Within GAM, the neutral point defect v_Se (site 5 of 5) in a sheet of VPt2SSe5 (27 atoms per supercell) is found to have a net spin moment of the cell of 2.999 μB and a largest spin moment on one atom of 1.459 μB.
The point defect Zn_Nb in B-niobia (substitution level 1/8) was studied in r2SCAN-L, where its net spin moment of the cell equals 3 μB and its largest spin moment on one atom equals 1.021 μB.